Computed values

## a 3-atom In cluster on TiN(111), with a full layer of O in the places of the next N, lowest flat-lying form
r2SCAN+rVV10 results
remark: an idealized termination
shortest In-In distance within the cluster: 3.83 Å
shortest distance to a surface O atom: 2.34 Å
net Bader charge on the cluster: 2.35 e
net Hirshfeld spin moment on the cluster: 0.0 μB
adhesion energy against the free cluster frozen in this shape (positive if bound): 5.53 eV

## 5-atom In cluster on the hydroxylated α-Al2O3(0001) surface (bridging OH density 15.3 nm⁻²), lowest-energy non-flat-lying structure
r2SCAN+rVV10 results
shortest In-In distance within the cluster: 2.86 Å
shortest distance to a surface O atom: 2.40 Å
net Bader charge on the cluster: 0.15 e
net Hirshfeld spin moment on the cluster: 0.7 μB
adhesion energy against the free cluster frozen in this shape (positive if bound): 1.86 eV

## a 5-atom In cluster on Ru(0001), with a quarter layer of O in hcp hollows (2×2), lowest heaped or upright form
r2SCAN+rVV10 results
remark: the slab's magnetism may be an artefact
shortest In-In distance within the cluster: 3.01 Å
shortest distance to a surface O atom: 2.63 Å
net Bader charge on the cluster: 1.57 e
net Hirshfeld spin moment on the cluster: 0.0 μB
adhesion energy against the free cluster frozen in this shape (positive if bound): 9.29 eV

## In3 cluster on H-terminated Si(111) (one H per top Si atom), lowest in energy among the flat-lying isomers
r2SCAN+rVV10 results
shortest In-In distance within the cluster: 3.04 Å
shortest distance to a surface H atom: 2.08 Å
net Bader charge on the cluster: 0.55 e
net Hirshfeld spin moment on the cluster: 0.5 μB
adhesion energy against the free cluster frozen in this shape (positive if bound): 0.91 eV